DFT results

With HSE06, we obtain for Ba2CdO3 [Immm, #71] a computed E_g^dir of 3.248 eV.

With mBJ, we obtain for CdInAsS [R3m, #160] a computed E_g^dir of 1.176 eV.